DFT results

compound  space group  system  theory  remark  result
LaGa3  C2/m  -  PBEsol  -  density of states within about 0.2 eV of the Fermi level 0.237 states/eV per atom; shear modulus (Hill average) 51.45 GPa; Young's modulus (Hill average) 125.6 GPa; Poisson's ratio (Hill average) 0.221; longitudinal speed of sound in a polycrystal 4.556 km/s; transverse speed of sound in a polycrystal 2.727 km/s
TiW2(001) slab  I4/mmm  4.7 Å film  PBEsol  -  density of states within about 0.2 eV of the Fermi level 1.054 states/eV per atom
ScHfIr2  P4/mmm  -  HSE06  -  density of states within about 0.2 eV of the Fermi level 0.262 states/eV per atom; mean Fermi velocity 7.803 10⁵ m/s
CaCoNiGe2  I-4m2  -  PBEsol  -  density of states within about 0.2 eV of the Fermi level 0.642 states/eV per atom; spin polarisation near the Fermi level 4.55 %; shear modulus (Hill average) 52.79 GPa; Young's modulus (Hill average) 134.8 GPa; elastic constant C11 169.3 GPa; elastic constant C12 46.85 GPa
Mg5Pt6In(001) slab  Immm  18.8 Å film  r2SCAN+rVV10  -  density of states within about 0.2 eV of the Fermi level 0.305 states/eV per atom
BaBi3(311) slab  Pm-3m  9.1 Å film  PBEsol  doubtful  density of states within about 0.2 eV of the Fermi level 0.416 states/eV per atom
orthorhombic MnNiGe(010) slab  Pnma  3.6 Å film  N12  -  density of states within about 0.2 eV of the Fermi level 0.663 states/eV per atom; spin polarisation near the Fermi level -39.54 %; largest spin moment on one atom 3.630 μB
CoPdNi4(11-20) slab  P3m1  6.3 Å film  HSE06  doubtful: the run may have ended in a false, metastable or unconverged electronic or spin state  density of states within about 0.2 eV of the Fermi level 0.200 states/eV per atom; spin polarisation near the Fermi level -5.58 %; largest spin moment on one atom 2.254 μB
Pt3Cu(110) slab  P4/mmm  9.7 Å film  vdW-DF3-opt2  -  density of states within about 0.2 eV of the Fermi level 1.392 states/eV per atom
PtAg8(001) slab  I4/mmm  4.0 Å film  HISS  doubtful  density of states within about 0.2 eV of the Fermi level 0.231 states/eV per atom
YZrAs  P4/nmm  -  r²SCAN  -  density of states within about 0.2 eV of the Fermi level 0.826 states/eV per atom
α-ruthenium triiodide  R-3  2D slab, 2 layers  optB88-vdW  -  density of states within about 0.2 eV of the Fermi level 1.391 states/eV per atom